DFT results

InGaZnO$_4$ in the amorphous phase, O atom (of a hydroxyl; neighbours Zn at 2.00 Å (which has 4 O), Zn at 2.03 Å (4 O), Zn at 2.04 Å (4 O); H at 0.978 Å; 0.98 Å from the defect) at interstitial H (charge +1; as a hydroxyl; nearest metals Zn at 2.3 Å, Zn at 2.6 Å, Zn at 2.6 Å, Zn at 2.7 Å and Ga at 2.8 Å), broadening width 1 eV, energies corrected to reproduce the experimental peak in ZnO | LAK with a full core hole on r2SCAN geometries (remark: not checked against measurements; a learned potential made the glass) | O K-edge peak absorption cross section (single peak) 1.50 Mb